First-principles data

LaRh$_{2}$Zn$_{5}$ (010) surface (space group Immm), thickness t = 7.5 Å
functional: HSEsol
average DOS within approximately ±0.2 eV of the Fermi level: 0.391 states/eV per atom

IrNiSi (001) surface (space group P4/nmm), thickness t = 11.9 Å
functional: DFT-LDA
average DOS within approximately ±0.2 eV of the Fermi level: 0.830 states/eV per atom